Compound  Symmetry  Case  Functional  Remark  Result
baddeleyite-type HfO2  -  Mg replacing Hf complexed with an O vacancy (Mg(Hf)–V(O)), charge -2, on the O site with 4 Hf at 2.14 to 2.25 Å, atom: Hf with 6 O at 2.07 to 2.22 Å, 2.1 Å from the defect  HSE06 ΔSCF on r²SCAN geometries  such values missed their lab check, which had only other elements; the frozen core may make Hf's shifts 10 to 20% too large  Hf 4f core-level binding energy shift from the defect-free crystal -1.23 eV
ordered Hf0.5Zr0.5O2  Pc  C replacing O complexed with F replacing O (C(O)–F(O)), polar orthorhombic phase, Hf and Zr in alternate (001) planes, charge -3, on the O site with 2 Hf at 2.12 to 2.24 Å and 2 Zr at 2.15 to 2.26 Å and the O site with 2 Hf at 2.04 to 2.13 Å and 1 Zr at 2.17 Å, atom: Hf with 5 O at 2.08 to 2.28 Å, 1 C at 2.11 Å and 1 F at 2.43 Å, 2.1 Å from the defect  HSE06 ΔSCF on r²SCAN geometries  such values missed their lab check, which had only other elements; the frozen core may make Hf's shifts 10 to 20% too large  Hf 4f core-level binding energy shift from the defect-free crystal -1.22 eV
amorphous HfO2 film on amorphous SiO2  -  Hf atom (bonded to 6 O at 1.94 to 2.27 Å; 3.5 Å from the defect's centre; 1.2 Å into the amorphous HfO2 from the interface) at interstitial H (charge +1; 4.6 Å into the amorphous HfO2 from the interface) in a stack  r²SCAN ΔSCF on HSE06 geometries  atoms' shifts narrowly missed their lab check; one small model of the interface; the frozen core made Hf's shifts 21% too large in test molecules  Hf 4f CLS vs. mean BE inside defect-free a-HfO2 0.55 eV
amorphous HfO2 on amorphous In3GaZn2O8  -  Hf atom (bonded to 7 O at 2.05 to 2.37 Å; 5.8 Å into the amorphous HfO2 from the interface) in a stack  HSE06 ΔSCF  atoms' shifts narrowly missed their lab check; one small model of the interface; the frozen core made Hf's shifts 21% too large in test molecules  ΔBE(Hf 4f) vs. the amorphous HfO2 interior mean 0.18 eV
o-phase Hf0.5Zr0.5O2(100) on an amorphous SiO2 layer  -  Hf atom (bonded to 6 O at 2.04 to 2.30 Å; 0.9 Å into the orthorhombic Hf0.5Zr0.5O2 from the interface) in a stack  PBEsol ΔSCF on HSE06 geometries  atoms' shifts narrowly missed their lab check; one small model of the interface; the alloy is an ordered stand-in; the frozen core made Hf's shifts 21% too large in test molecules  shift in hafnium 4f binding energy from the average for atoms inside the orthorhombic-phase Hf0.5Zr0.5O2 0.54 eV; initial-state part of the Hf 4f shift (relative to the mean line inside the orthorhombic Hf0.5Zr0.5O2) 0.37 eV; final-state (screening) part of the Hf 4f shift (relative to the mean line inside the orthorhombic Hf0.5Zr0.5O2) 0.17 eV
amorphous HfO2 film on amorphous Al2O3  -  Hf atom (bonded to 6 O at 1.97 to 2.49 Å; 3.8 Å from the defect's centre; 0.5 Å into the amorphous HfO2 from the interface) at an O vacancy (charge 0; 4.1 Å into the amorphous HfO2 from the interface) in a stack  r²SCAN ΔSCF on HSE06 geometries  atoms' shifts narrowly missed their lab check; one small model of the interface; the frozen core made Hf's shifts 21% too large in test molecules  Hf 4f CLS vs. mean BE inside defect-free a-HfO2 -0.45 eV
a-HfO2/1L-MoS2 heterostructure  -  Hf atom (bonded to 5 O at 1.96 to 2.11 Å; 3.3 Å from the defect's centre; 2.1 Å into the amorphous HfO2 from the interface) at an O dangling bond (backed by one Hf) (charge +1; 2.4 Å into the amorphous HfO2 from the interface) in a stack  HSE06 ΔSCF on HSE06+D3(BJ) geometries  atoms' shifts narrowly missed their lab check; one small model of the interface; atoms move off their sites; the frozen core made Hf's shifts 21% too large in test molecules  change in the same atom's Hf 4f binding energy on introducing the defect 0.04 eV
HfO2 on Ge(001)  -  Hf atom (bonded to 5 O at 1.94 to 2.22 Å; 2.4 Å into the amorphous HfO2 from the interface) in a stack  PBEsol ΔSCF on HSE06 geometries  atoms' shifts narrowly missed their lab check; one small model of the interface; the frozen core made Hf's shifts 21% too large in test molecules  ΔBE(Hf 4f) vs. the amorphous HfO2 interior mean -0.38 eV; Hf 4f binding-energy shift in the initial-state approximation, referenced to the mean line inside the amorphous HfO2 layer -0.33 eV; ΔBE(Hf 4f) from final-state screening (vs. a-HfO2 interior average) -0.05 eV
amorphous HfO2 between TiN(001) electrodes with 5.2 more O per nm²  -  Hf atom (bonded to 7 O at 2.03 to 2.82 Å; 3.0 Å from the defect's centre; 2.8 Å into the amorphous HfO2 from the electrode's outer plane) at F on N's site (in the electrode's outer plane) in a stack  r²SCAN ΔSCF  atoms' shifts narrowly missed their lab check; one small model of the interface; the stack has a lower, rebuilt form; includes a wider rearrangement of the stack; atoms move off their sites; a final state screened by an electron from the metal, up to 1 eV under the poorly screened one; the shift's zero is unsure by a few tenths of an eV; the frozen core made Hf's shifts 21% too large in test molecules  Hf 4f CLS vs. the mean BE 3–5.5 Å from the metal in defect-free a-HfO2 0.30 eV
amorphous HfO2 film on amorphous InGaZn4O7  -  Hf atom (bonded to 7 O at 2.05 to 2.31 Å; 0.5 Å into the amorphous HfO2 from the interface) in a stack  HSE06 ΔSCF  atoms' shifts narrowly missed their lab check; one small model of the interface; the frozen core made Hf's shifts 21% too large in test molecules  ΔBE(Hf 4f) vs. the amorphous HfO2 interior mean -0.27 eV
HfO2 on (110) GaAs  -  Hf atom (bonded to 5 O at 1.89 to 2.23 Å; 1.4 Å into the amorphous HfO2 from the interface) in a stack  r²SCAN ΔSCF on HSE06 geometries  atoms' shifts narrowly missed their lab check; one small model of the interface; the frozen core made Hf's shifts 21% too large in test molecules  ΔBE(Hf 4f) vs. the amorphous HfO2 interior mean -0.83 eV
MIM capacitor with TiN(001) electrodes, amorphous HfO2 and amorphous SiO2 dielectrics and 1.7 added O per nm²  -  Hf atom (bonded to 5 O at 2.02 to 2.19 Å, 1 F at 2.14 Å and 1 N at 2.19 Å; bonded to the added F; 2.2 Å into the amorphous HfO2 from the electrode's outer plane) at interstitial F (1.8 Å into the amorphous HfO2 from the electrode's outer plane) in a stack  r²SCAN ΔSCF  atoms' shifts narrowly missed their lab check; one small model of the interface; includes a wider rearrangement of the stack; without the defect, a final state screened by an electron from the metal, up to 1 eV under the poorly screened one; a final state screened by an electron from the metal, up to 1 eV under the poorly screened one; the frozen core made Hf's shifts 21% too large in test molecules  change in the same atom's Hf 4f binding energy on introducing the defect 0.46 eV